With DFT (r2SCAN), we obtain for orthorhombic La₂CuGe₆ (No. 38) a visible light transmittance of a 10 nm film of 25 %.

Calculations on tetragonal FrKTe₄ (No. 123) with r2SCAN+rVV10 yield a visible light transmittance of a 10 nm film of 66 %.

Calculations on trigonal K₂RhN₂ (No. 164) with DFT (r2SCAN) yield a visible light transmittance of a 10 nm film of 47 %.

With r2SCAN+rVV10, we obtain for rhombohedral Ca₂SnS (No. 166) a visible light transmittance of a 10 nm film of 51 %.

Calculations on tetragonal AgAsSe₂ (No. 99) with DFT (r2SCAN) yield a visible light transmittance of a 10 nm film of 33 %.

Calculations on CaCuAu (P-6m2) with DFT (r2SCAN) yield a visible light transmittance of a 10 nm film of 42 %.

With r2SCAN+rVV10, we obtain for LaTeS (P4/nmm) a visible light transmittance of a 10 nm film of 61 %.

With r2SCAN+rVV10, we obtain for rhombohedral ZrSnSe₂ (No. 166) a visible light transmittance of a 10 nm film of 36 %.

With DFT (r2SCAN), we obtain for tetragonal NaPt₂Ga₂ (No. 127) a visible light transmittance of a 10 nm film of 33 %.

Calculations on trigonal TiSnS₂ (No. 156) with r2SCAN+rVV10 yield a visible light transmittance of a 10 nm film of 36 %.

With DFT (r2SCAN), we obtain for monoclinic IrO₂F (No. 9) a visible light transmittance of a 10 nm film of 69 %.

Calculations on tetragonal SrCaRh₂N₂ (No. 115) with DFT (r2SCAN) yield a visible light transmittance of a 10 nm film of 52 %.